{"formula": "ordered K0.5Li0.5CuSe", "sg": "C2/m, monoclinic", "xc": "HISS", "calculated electronic band gap [eV]": 1.97}
{"formula": "ordered Mg0.5Hg0.5O", "sg": "R-3m, rhombohedral", "case": "P = 8 GPa", "xc": "HSE06", "calculated electronic band gap [eV]": 3.01}
{"formula": "Pt2PdCu3", "sg": "P4/mmm", "xc": "LDA", "calculated electronic band gap [eV]": 0.00}
{"formula": "scheelite-type HfSiO4", "sg": "I41/a, tetragonal", "case": "+1.2% (110) biaxial strain", "experiment": "unstrained HfSiO4 (amorphous): band gap 6.0 eV", "xc": "r2SCAN", "calculated electronic band gap [eV]": 5.37}
{"formula": "ordered W0.375Mo0.625", "sg": "Im-3m, cubic", "xc": "PBEsol+DMFT", "calculated electronic band gap [eV]": 0.00}
{"formula": "Cu3Ni", "sg": "Pmm2", "experiment": "Cu0.75Ni0.25 (alloy, Fm-3m): band gap 0 eV (metallic, no gap)", "xc": "HSE06", "calculated electronic band gap [eV]": 0.00}
{"formula": "TlK3F4", "sg": "Pm-3m, cubic", "xc": "rev-vdW-DF2", "calculated electronic band gap [eV]": 3.56}
{"formula": "ordered Mg0.75Zn0.25Se0.25Te0.75", "sg": "Cm, monoclinic", "xc": "DSH", "calculated electronic band gap [eV]": 3.11}
{"formula": "Zn3Rh2La", "sg": "P6/mmm, hexagonal", "xc": "HSE06", "calculated electronic band gap [eV]": 0.00}
{"formula": "TiGeO4", "sg": "Cmmm", "xc": "HSE06", "calculated electronic band gap [eV]": 2.87}
{"formula": "CdRbSb", "sg": "P63/mmc, hexagonal", "case": "keeping the CsCdSb lattice", "xc": "MGGAC", "calculated electronic band gap [eV]": 0.96}
{"formula": "Ta4Sr2PbBa5O18", "sg": "P-6, hexagonal", "xc": "TASK", "calculated electronic band gap [eV]": 4.85}
{"formula": "NbRuGe", "sg": "P-6m2", "xc": "PBEsol+SOC", "calculated electronic band gap [eV]": 0.00}
{"formula": "CoCs2F6", "sg": "Fm-3m, cubic", "xc": "HSE06", "remark": "doubtful: the run may have ended in a false, metastable or unconverged electronic or spin state", "calculated electronic band gap [eV]": 3.23}
{"formula": "Pb2Sn3SeTe4", "sg": "C2/m, monoclinic", "xc": "revPBE0", "calculated electronic band gap [eV]": 1.04}
{"formula": "AlCoIrZr", "sg": "F-43m, cubic", "xc": "MN12-SX", "calculated electronic band gap [eV]": 0.00}
{"formula": "Cu3NbTi4", "sg": "P4/mmm, tetragonal", "xc": "PBEsol+SOC", "calculated electronic band gap [eV]": 0.00}
{"formula": "BTeF", "sg": "R3m, rhombohedral", "xc": "ωB97X", "calculated electronic band gap [eV]": 6.97}
{"formula": "Co6FeMnB4", "sg": "Amm2, orthorhombic", "xc": "r2SCAN", "calculated electronic band gap [eV]": 0.00}
{"formula": "ordered SbScSe1.5S0.5Te", "sg": "Cm, monoclinic", "xc": "r2SCAN+D3(BJ)", "calculated electronic band gap [eV]": 0.91}
{"formula": "Na4KRbH6", "sg": "C2/m, monoclinic", "xc": "LDA", "calculated electronic band gap [eV]": 2.71}
{"formula": "Li6YLuP4", "sg": "C2/m", "case": "on the lattice of Li6YLuAs4", "xc": "r2SCAN", "calculated electronic band gap [eV]": 0.71}
{"formula": "ZnCd2CaSe4", "sg": "R3m, rhombohedral", "xc": "DSH+SOC", "calculated electronic band gap [eV]": 2.20}
{"formula": "TiMgN2", "sg": "R-3m, rhombohedral", "xc": "HSE06", "calculated electronic band gap [eV]": 1.31}
{"formula": "PbZnSSe", "sg": "P63mc", "case": "at 1 GPa", "xc": "HSE06", "calculated electronic band gap [eV]": 1.14}
{"formula": "SnY2CaO6", "sg": "R3, rhombohedral", "case": "+4.5% (10-10) biaxial strain", "xc": "r2SCAN", "calculated electronic band gap [eV]": 3.89}
{"formula": "CoV6Se2", "sg": "P-62m, hexagonal", "xc": "HSE06", "calculated electronic band gap [eV]": 0.00}
{"formula": "ordered Hg0.75Cd0.25S0.25Se0.75", "sg": "R3m, rhombohedral", "xc": "HSE06", "calculated electronic band gap [eV]": 0.00}
{"formula": "tetragonal CuSrO2", "case": "ε_[100] = +2.25%, uniaxial", "experiment": "unstrained CuSrO2 (phase not stated): optical gap 1.8 eV", "xc": "HSE06", "calculated electronic band gap [eV]": 0.00}
{"formula": "Ga3AlNbZr", "sg": "R3m, rhombohedral", "xc": "HSE06", "calculated electronic band gap [eV]": 0.00}
{"formula": "Al4P3As", "sg": "P-4m2", "case": "+2% biaxial strain in the (001) plane, other dimensions held", "xc": "PBEsol", "calculated electronic band gap [eV]": 1.35}
{"formula": "WVTi", "sg": "P3m1, trigonal", "xc": "HSE06", "calculated electronic band gap [eV]": 0.00}